zinc-blende GaP, Mg-Zn pair (Mg(Ga)–Zn(Ga)) | DFT-r2SCAN | lowest energy found relative to the nearest pair (charge -2, 5.45 Å apart): -0.12 eV
wurtzite GaN (P63mc), Mg on Ga's site next to a vacancy of Ga | DFT-r2SCAN (remark: Mg_Ga–v_Ga(-4) may not be converged; Mg_Ga–v_Ga can rearrange into a lower defect) | lowest energy found relative to the nearest pair (charge -4, 4.5 Å apart): -0.61 eV
2H-MoS2 (P63/mmc), Cl on S's site next to Se on S's site | DFT-r2SCAN | lowest energy found relative to the nearest pair (charge +1, 4.44 Å apart): -0.03 eV | lowest energy found relative to the nearest pair (charge +1, 4.77 Å apart): 0.01 eV
β-Ga2O3 (C2/m), C-Hf pair (C(O)–Hf(Ga)) | DFT-r2SCAN | lowest energy found relative to the nearest pair (charge -1, 3.64 Å apart): -0.25 eV
diamond-cubic Ge, In-N pair (In(Ge)–N(Ge)) | DFT-r2SCAN | lowest energy found relative to the nearest pair (charge 0, 4.01 Å apart): 0.96 eV | lowest energy found relative to the nearest pair (charge 0, 4.71 Å apart): 1.20 eV | lowest energy found relative to the nearest pair (charge 0, 5.68 Å apart): 1.15 eV
wurtzite ZnO (P63mc), Al on Zn's site next to Ga on Zn's site | DFT-r2SCAN | lowest energy found relative to the nearest pair (charge +2, 4.56 Å apart): -0.24 eV
zinc-blende GaAs (F-43m), B on Ga's site next to Sn on Ga's site | DFT-r2SCAN | lowest energy found relative to the nearest pair (charge +1, 5.67 Å apart): 0.03 eV
zinc-blende InP (F-43m), N on P's site next to S on P's site | DFT-r2SCAN | lowest energy found relative to the nearest pair (charge +1, 5.91 Å apart): -0.01 eV
InGaZnO4 (P2/m), Sn-Sn pair (Sn(Ga)–Sn(In)), atomically ordered alloy | DFT-r2SCAN | lowest energy found relative to the nearest pair (charge +2, 4.9 Å apart): -0.11 eV | lowest energy found relative to the nearest pair (charge +2, 4.91 Å apart): -0.10 eV
2H-AlN, Hf-Y pair (Hf(Al)–Y(Al)) | DFT-r2SCAN | lowest energy found relative to the nearest pair (charge +1, 4.37 Å apart): 0.00 eV
β-Si3N4 (P63/m), B-Hf pair (B(Si)–Hf(Si)) | DFT-r2SCAN | lowest energy found relative to the nearest pair (charge -1, 3.89 Å apart): 0.31 eV
C-type Y2O3, oxygen–yttrium divacancy (V(O)–V(Y)) | DFT-r2SCAN | lowest energy found relative to the nearest pair (charge -1, 4.97 Å apart): 1.48 eV | lowest energy found relative to the nearest pair (charge -1, 5.23 Å apart): 1.07 eV
hafnon (HfSiO4), N-Si pair (N(O)–Si(Hf)) | DFT-r2SCAN | lowest energy found relative to the nearest pair (charge -1, 4.04 Å apart): 0.76 eV | lowest energy found relative to the nearest pair (charge -1, 4.24 Å apart): 0.72 eV | lowest energy found relative to the nearest pair (charge -1, 4.35 Å apart): 0.80 eV | lowest energy found relative to the nearest pair (charge -1, 4.53 Å apart): 0.60 eV | lowest energy found relative to the nearest pair (charge -1, 4.89 Å apart): 0.74 eV
rutile SnO2 (P42/mnm), F-vacancy pair (F(O)–V(Sn)) | DFT-r2SCAN (remark: F_O–v_Sn can rearrange into a lower defect) | lowest energy found relative to the nearest pair (charge -3, 3.61 Å apart): 1.40 eV | lowest energy found relative to the nearest pair (charge -3, 3.81 Å apart): 1.45 eV | lowest energy found relative to the nearest pair (charge -3, 4.26 Å apart): 1.64 eV | lowest energy found relative to the nearest pair (charge -3, 4.67 Å apart): 1.29 eV | lowest energy found relative to the nearest pair (charge -3, 4.83 Å apart): 1.52 eV
α-SnO (P4/nmm), F on O's site next to K on Sn's site | DFT-r2SCAN | lowest energy found relative to the nearest pair (charge 0, 4.24 Å apart): 0.41 eV | lowest energy found relative to the nearest pair (charge 0, 4.41 Å apart): 0.24 eV
MgO (Fm-3m), Na-Sc pair (Na(Mg)–Sc(Mg)) | DFT-r2SCAN | lowest energy found relative to the nearest pair (charge 0, 4.21 Å apart): 0.10 eV
4H-SiC (P63mc), Mg on Si's site next to Si on C's site | DFT-r2SCAN | lowest energy found relative to the nearest pair (charge -2, 3.15 Å apart): -0.81 eV | lowest energy found relative to the nearest pair (charge -2, 3.61 Å apart): -0.52 eV | lowest energy found relative to the nearest pair (charge -2, 4.4 Å apart): -0.37 eV
wurtzite BeO, F-Li pair (F(O)–Li(Be)) | DFT-r2SCAN | lowest energy found relative to the nearest pair (charge 0, 2.72 Å apart): 0.52 eV | lowest energy found relative to the nearest pair (charge 0, 3.15 Å apart): 0.62 eV | lowest energy found relative to the nearest pair (charge 0, 3.16 Å apart): 0.63 eV | lowest energy found relative to the nearest pair (charge 0, 3.83 Å apart): 0.66 eV
CuAu-I ordered InGaAs2 (P-4m2), Te on As's site next to Te on As's site, an ordered alloy | DFT-r2SCAN | lowest energy found relative to the nearest pair (charge +2, 5.87 Å apart): -0.05 eV | lowest energy found relative to the nearest pair (charge +2, 5.92 Å apart): -0.05 eV
HfZrO4 (Pc), F-Ga pair (F(O)–Ga(Hf)), atomically ordered alloy | DFT-r2SCAN | lowest energy found relative to the nearest pair (charge 0, 3.55 Å apart): 0.23 eV | lowest energy found relative to the nearest pair (charge 0, 3.74 Å apart): 0.32 eV | lowest energy found relative to the nearest pair (charge 0, 4.45 Å apart): 0.28 eV | lowest energy found relative to the nearest pair (charge 0, 4.74 Å apart): 0.34 eV | lowest energy found relative to the nearest pair (charge 0, 4.77 Å apart): 0.33 eV | lowest energy found relative to the nearest pair (charge 0, 4.81 Å apart): 0.33 eV
monoclinic HfO2, La-Nb pair (La(Hf)–Nb(Hf)) | DFT-r2SCAN | lowest energy found relative to the nearest pair (charge 0, 4.54 Å apart): 0.25 eV
sapphire (Al2O3), Cl-vacancy pair (Cl(O)–V(O)) | DFT-r2SCAN | lowest energy found relative to the nearest pair (charge +3, 3.79 Å apart): 0.98 eV | lowest energy found relative to the nearest pair (charge +3, 3.96 Å apart): 0.27 eV | lowest energy found relative to the nearest pair (charge +3, 4.34 Å apart): 0.38 eV
2H-WS2 (P63/mmc), N-vacancy pair (N(S)–V(W)) | DFT-r2SCAN | lowest energy found relative to the nearest pair (charge -1, 3.96 Å apart): -0.45 eV | lowest energy found relative to the nearest pair (charge -1, 5.06 Å apart): -0.76 eV
zinc-blende SiGe, B-Sn pair (B(Ge)–Sn(Ge)), atomically ordered alloy | DFT-r2SCAN (remark: B_Ge–Sn_Ge(-1) can rearrange into a lower defect) | lowest energy found relative to the nearest pair (charge -1, 5.55 Å apart): 0.04 eV